First-principles data

Pb2Zn2TeSe3 (Fmm2) was studied in mBJ, where its directionally averaged hole effective mass (harmonic mean) equals 0.874 m0.